First-principles data

crystal & space group & system & functional & remark & result \\
\hline
MgY3C & Pm-3m & on the lattice of MgY3O & DFT (LDA) & - & electronic density of states near the Fermi level (within about 0.2 eV) 1.242 states/eV per atom \\
MgNi2Zn3 & P6/mmm & - & HISS & without LO-TO splitting & ω$_{max}$(Γ) 317 1/cm \\